First-principles data

Task: estimate the a search for surface states (r2SCAN) result for ZnBeS2 in Cm.
Answer: computed part of the gap that surface states fill 0.30 eV, computed reach of filled surface states into the gap 0.00 eV and computed reach of empty surface states into the gap 0.30 eV

Task: estimate the r²SCAN result for TaZr₂ in P3̄m1.
Answer: bulk modulus 116 GPa

Q: What does GGA-PBEsol give for Ge₅Ir₄ in P4̄c2?
A: The formation energy is -0.4 eV per atom.

Task: estimate the r²SCAN result for the (101̄1) facet of Ba₃N₂O₁₂Si₆ in P3̄.
Answer: surface energy 1.2 J/m²

Q: What does B3LYP give for CaCd11Zn11BeO24 in P1?
A: The density is 5.77 g/cm³.

Q: What does r²SCAN give for NiTe₄Zr₂ in Pm?
A: The volume is 29 Å³ per atom.

Q: What does r²SCAN give for KMoO3 in Cmcm?
A: The shear modulus is 86 GPa and the Young's modulus is 218 GPa.

Q: What does r2SCAN+rVV10 give for CsS₆Se₈Sn₇ in R3̄?
A: The volume is 29 Å³ per atom.

Task: estimate the r²SCAN result for N₄Na₆W in P6₃mc.
Answer: formation energy -0.4 eV per atom

Task: estimate the r2SCANh result for PdSb32O47 in P1.
Answer: computed band gap 1.9 eV

Q: What does the study of a defect (r2SCAN, against HSE06's band edges) give for a substitutional P impurity at the S site in AgGaK₃Mg₄S₉Se₃Y₃ in P1?
A: The defect's formation energy in mid-gap, under the growth that favours it is 2.16 eV.

Q: What does r2SCAN+rVV10 give for CsTe₄ in P2₁/c?
A: The shear modulus is 7 GPa and the Young's modulus is 19 GPa.

Q: What does r²SCAN give for AgAl₉P₄Se₈ in C2?
A: The magnetic moment is 0.0 μB per atom.

Q: What does r²SCAN give for the (100) facet of Heusler Ag₂InSc?
A: The surface energy is 1.3 J/m².

Task: estimate the GGA-PBEsol result for the (120) surface of LaAs2 in P21/c.
Answer: work function 3.7 eV

Q: What does r2SCAN+rVV10 give for the (001) facet of BiRhSb in P2₁/c?
A: The surface energy is 1.1 J/m².

Q: What does B3LYP give for AlCu₁₆Ge₇PrS₃₂Zn₇ in P1 (remark: 4f moments left out)?
A: The magnetic moment is 0.0 μB per atom.

Task: estimate the r²SCAN result for TaNbAuN in Cmcm.
Answer: density 14.20 g/cm³, energy above competing phases 83 meV/atom, cohesive energy 6.33 eV/atom and states at Fermi level 0.38 per eV per atom

Task: estimate the r²SCAN result for Ta2Ru4SnGe in I41/amd.
Answer: shear modulus 98 GPa and Young's modulus 260 GPa

Task: estimate the r²SCAN result for Pt₃Ta in Pmmn.
Answer: density 20.39 g/cm³, energy above competing phases -75 meV/atom, cohesive energy 7.02 eV/atom and states at Fermi level 0.32 per eV per atom

Q: What does the study of doping limits (r2SCAN, against HSE06's band edges) give for SrBe2As2 in P-3m1?
A: The p-type doping limit above the valence-band top is -0.93 eV and the n-type doping limit below the conduction-band bottom is 0.16 eV.

Q: What does r²SCAN give for the (211) facet of AgO₃W in Pm3̄m?
A: The surface energy is 0.8 J/m².

Task: estimate the a learned potential, on a structure that the potential relaxed and DFT didn't result for AuO₂₄Sn₇Sr₈ in P1̄.
Answer: volume by a learned potential, on a structure that it relaxed and DFT didn't 13.00 Å³ per atom, formation energy by a learned potential, on a structure that it relaxed and DFT didn't -2.419 eV per atom and energy above rivals by a learned potential, on a structure that it relaxed and DFT didn't 53 meV per atom

Q: What does r²SCAN give for Bi₅Fe₁₀Mn₄Si₄ in Cmmm?
A: The bulk modulus is 73 GPa.